Simulation summary

H-terminated Si(110) (one H per top-layer Si atom), reaction Si-H* + Si2H6 → Si-SiH2(SiH3)* + H2, 1.25 nm² supercell
functional: ωB97M-V//r²SCAN+rVV10 with a CCSD(T) cluster correction
remark: r2SCAN+rVV10 missed its lab check on barriers
transition-state energy (relative to the separated reactants): 2.62 eV

bare W(110), MoCl5 adsorbed on a full inhibitor layer of butylamine (bound by BuNH2 → C4H10N* + ½ H2; 6.1 per nm²), less one molecule per cell,, 1.48 nm² cell
functional: rev-vdW-DF2//r²SCAN+rVV10
remark: not checked against measurements; it binds more strongly between the inhibitors; the adsorbed precursor is ionized, so this holds only at about one per cell
molecular adsorption energy (negative if bound): -1.47 eV

a-SiO₂ surface at a coverage of 4.1 F nm⁻², etch step (*O)2SiF2 + HCl(g) → (*O)SiClF2 + *OH (HCl breaking the Si-O back bond), Si site with initial bond lengths Si-F 1.56, 1.58 Å and Si-O 1.60, 1.61 Å, breaking the 1.61 Å bond, 1.45 nm² cell
functional: transition-state theory on rev-vdW-DF2//r²SCAN+rVV10
remark: r2SCAN+rVV10 missed its lab check on barriers; one patch of a glass that a learned potential made; one site of one small amorphous model; the surface is metastable, as it has a lower form
log10 of the rate of crossing the barrier in s⁻¹ (from the gas at 1 Torr, per free site, 25 °C): -17.4
log10 of the rate of crossing the barrier in s⁻¹ (from the gas at 1 Torr, per free site, 250 °C): -9.0
log10 of the rate of crossing the barrier in s⁻¹ (from the gas at 1 Torr, per free site, 600 °C): -4.4
log10 of the rate constant of crossing the barrier in s⁻¹ (from the adsorbed state, 25 °C): -12.4
log10 of the rate constant of crossing the barrier in s⁻¹ (from the adsorbed state, 250 °C): -2.4
log10 of the rate constant of crossing the barrier in s⁻¹ (from the adsorbed state, 600 °C): 2.8

gaseous Sb(SH), name: (sulfanyl)antimony
functional: r²SCAN-D4//ωB97X-D3(BJ)
remark: not checked against measurements
vertical ionization energy: 7.95 eV
adiabatic ionization energy: 7.93 eV
vertical electron affinity: 1.31 eV
adiabatic electron affinity: 1.39 eV
anion vertical detachment energy: 1.40 eV

bcc Nb Σ11[1-10](332) symmetric tilt GB
functional: r²SCAN
radius of the largest interstitial hole, to the nearest nucleus: 2.00 Å

bare TiN(100), reaction Ru(tmm)(CO)3 → Ru(tmm)(CO)2* + CO* (Ru(tmm)(CO)3 = tricarbonyl(trimethylenemethane)ruthenium) at a full inhibitor layer of N,N-dimethylaniline (bound by PhNMe2 → C8H10N* + ½ H2; 2.2 per nm²), less one molecule per cell,, 1.78 nm² cell
functional: r²SCAN+rVV10
remark: its electronic state is in doubt
Bader charge of the reacting Ru atom at the transition state: 0.70 e
Bader charge of the reacting C atom at the transition state: 0.74 e

uncovered, distorted (100) face of TaN in its cubic phase, surface Ta atom (bonded to 5 N, and to O of the adsorbate; 0.6 Å below the adsorbate-free surface's top heavy atom) beside intact adsorbed MeOH, surface coverage 0.65 nm⁻²
functional: r²SCAN on r²SCAN+rVV10 geometries
remark: the thin slab distorts; the surface is metastable, as it has a lower form
Bader charge of Ta (ground state): 1.84 e
Bader charge of Ta (with the core hole, counting its charge): 1.34 e

a-InGaZnO (In:Ga:Zn = 1:3:6), Zn atom (neighbours O at 1.93, 2.04 and 2.08 Å; H at 1.82 Å; nearest metal Zn at 2.84 Å; 1.69 Å from the defect) at an O vacancy holding one H (charge 0; as H on metal; the missing O was bonded to 1 In, 1 Ga and 2 Zn; nearest metals Zn at 1.7 Å, Zn at 1.9 Å, Ga at 2.2 Å, In at 2.3 Å and Zn at 2.8 Å)
functional: LAK on r²SCAN geometries
remark: not checked against measurements; a learned potential made the glass; it may ionize in a larger cell; the isotropic part lacks core polarization; this form is never the stable one in HSE06
isotropic ⁶⁷Zn hyperfine coupling: 141 MHz
principal ⁶⁷Zn hyperfine value (smallest in size): 132 MHz
principal ⁶⁷Zn hyperfine value (middle in size): 137 MHz
principal ⁶⁷Zn hyperfine value (largest in size): 153 MHz

gas-phase ion-pair formation e⁻ + SiMe(NH2)2 → SiMe(NH2)⁺ + NH2⁻ + e⁻
functional: ωB97M-V//ωB97X-D3(BJ)
remark: not checked against measurements
thermochemical threshold energy at 0 K: 9.94 eV

hcp magnesium [P6₃/mmc], DFT-r2SCAN optimised crystal structure
functional: HSE06
mean Fermi velocity: 12.6 ×10⁵ m/s

a free-standing (110) film of 8 cation layers cut from polar orthorhombic (Pca21) ZrO2, polar axis c, with 5 H2O taken up on each face per 37 Å² cell
functional: r²SCAN+rVV10
remark: not checked against measurements
mean bond length of O bound to 3 cations (at the surface): 2.10 Å
mean Bader charge of O bound to 3 cations (at the surface): -1.32 e
mean bond length of OH bound to 1 cation (at the surface): 2.13 Å
mean Bader charge of OH bound to 1 cation (at the surface): -0.69 e
mean bond length of OH bound to 2 cations (at the surface): 2.20 Å
mean Bader charge of OH bound to 2 cations (at the surface): -0.70 e

cubic cobalt disilicide [Fm-3m], fluorite-type structure, in uniaxial strain normal to (111), lateral lattice held
functional: PBEsol
true tensile stress (at 1.2% tensile strain): 3.72 GPa
true tensile stress (at 3% tensile strain): 8.68 GPa
true tensile stress (at 6% tensile strain): 15.5 GPa
true tensile stress (at 9% tensile strain): 19.3 GPa
true tensile stress (at 12% tensile strain): 21.8 GPa
true tensile stress (at 15% tensile strain): 25.2 GPa

NHNH(ads) → NHN(ads) + H(ads) on HfN(100) with mixed Hf/N termination
functional: RPBE//rev-vdW-DF2
remark: not checked against measurements; the program warned about an electronic state
reaction energy (each species adsorbed separately): 0.28 eV

amorphous HfO₂ surface with an OH density of 6.7 nm⁻², HfCl4 adsorbed on a full inhibitor layer of CF3COOH (bound by CF3COOH + OH* → C2O2F3* + H2O; 4.2 per nm²), less one molecule per cell,, 1.19 nm² supercell
functional: transition-state theory on r²SCAN+rVV10
remark: not checked against measurements; one patch of a glass that a learned potential made; with estimated vibrations
Arrhenius activation energy of molecular desorption (250 °C): 0.80 eV
log10 of the prefactor of molecular desorption in s⁻¹ (250 °C): 18.2
log10 of the rate constant of molecular desorption in s⁻¹ (150 °C): 8.7
log10 of the rate constant of molecular desorption in s⁻¹ (250 °C): 10.5
log10 of the rate constant of molecular desorption in s⁻¹ (350 °C): 11.8

gaseous NiF(acac), name: (acetylacetonato)fluoronickel
functional: binary-encounter-Bethe (BEB) theory on Hartree-Fock orbitals with an ωB97M-V threshold
remark: not checked against measurements; its ionization threshold is unsure; Hartree-Fock's electronic state may differ from DFT's
total electron-impact ionization cross section at 70 eV: 15.4 Å²
total electron-impact ionization cross section at 100 eV: 16.0 Å²
total electron-impact ionization cross section at 200 eV: 14.0 Å²
total electron-impact ionization cross section at 500 eV: 8.96 Å²
total electron-impact ionization cross section at 1000 eV: 5.66 Å²

gas-phase dissociative electron attachment e⁻ + ZnCl(acac) → ZnCl⁻ + acac, acac: acetylacetonato
functional: B2GP-PLYP-D3(BJ)//ωB97X-D3(BJ)
remark: not checked against measurements
thermochemical threshold energy at 0 K: 2.16 eV

amorphous InGaZnO4, O atom (bonded to 2 In and 2 Zn; 3.41 Å from the defect) at interstitial H (charge -1; as a hydroxyl; nearest metals Zn at 2.3 Å, Ga at 2.4 Å, Zn at 2.6 Å, Ga at 2.7 Å and Zn at 2.7 Å)
functional: r²SCAN
remark: not checked against measurements; a learned potential made the glass; the structure isn't a minimum in HSE06; it may ionize in a larger cell; metals trap two of the electrons, and in HSE06 such forms are almost never as stable as charge +1; includes a lasting rearrangement of the glass; without the cell's charged background, about 0.2 eV higher per unit of positive charge; with the core hole its sign may differ
initial-state O 1s binding-energy shift (relative to its element's mean in the defect-free film): 0.52 eV
initial-state O 1s binding-energy shift (relative to the same atom without the defect): 0.07 eV

bare (0001) face of cobalt, HfCl4 adsorbed on a full inhibitor layer of acetic acid (bound by AcOH → C2H3O2* + ½ H2; 6.8 per nm²), less one molecule per cell,, 1.47 nm² supercell
functional: transition-state theory on rev-vdW-DF2//r²SCAN+rVV10
remark: not checked against measurements; the inhibitors move aside, over an unknown barrier; with estimated vibrations
Arrhenius activation energy of molecular desorption (250 °C): 2.12 eV
log10 of the rate constant of molecular desorption in s⁻¹ (150 °C): -7.7
log10 of the rate constant of molecular desorption in s⁻¹ (250 °C): -2.9
log10 of the rate constant of molecular desorption in s⁻¹ (350 °C): 0.4

splitting of the silicon–fluorine bond of SiH(SiH₃)₂–F (a cluster mimicking silicon etched with a halogen) by solvent water with assistance from HF, microsolvated by 3 additional H2O, c(etchant) = 1 mol/L, direct path without an adduct
functional: LC-ωPBE-D3(BJ)/SMD//B3LYP-D4
remark: this method missed its lab check
Gibbs energy of the reactant complex relative to the separated reactants (25 °C): 27.9 kJ/mol
Gibbs energy of the transition state relative to the separated reactants (Si-O forms, Si-F breaks and 5 H transfers, 25 °C): 62.9 kJ/mol
Gibbs energy of the product complex relative to the separated reactants (25 °C): 41.8 kJ/mol

gaseous AlF(NH2), name: amidofluoroaluminium
functional: ωB97M-V//ωB97X-D3(BJ)
remark: not checked against measurements
vertical ionization energy: 8.42 eV
adiabatic ionization energy: 7.46 eV
vertical electron affinity: 1.23 eV
adiabatic electron affinity: 1.53 eV
anion vertical detachment energy: 1.80 eV

CH3COOH* on bare NiAl(110), molecular adsorption, coverage 1.08 nm⁻²
functional: vdW-DF2
remark: at best metastable, as a reacted form is lower in r2SCAN+rVV10
shortest bond from adsorbate O to surface Al: 2.01 Å

CH2NH adsorbed on Si-terminated Mo5Si3(110)
functional: r²SCAN+rVV10//rev-vdW-DF2
remark: the same calculation in rev-vdW-DF2 missed its lab check
adsorption energy (negative if bound): -2.44 eV
formation energy (against CH4(g), NH3(g) and H2(g)): 0.25 eV

GaCl(PH₃)⁺ → PH₃⁺ + GaCl (gas phase)
functional: ωB97M-V//ωB97X-D3(BJ)
remark: not checked against measurements
dissociation energy at 0 K: 1.59 eV

gaseous Mo(OAc)2, name: bis(acetato)molybdenum
functional: ωB97M-V//ωB97X-D3(BJ)
Mo 4d share of the orbital emptied by vertical ionization: 73 %
Mo 5s share of the orbital emptied by vertical ionization: 16 %
O 2p share of the orbital emptied by vertical ionization: 6 %
root-mean-square radius of the orbital emptied by vertical ionization: 1.4 Å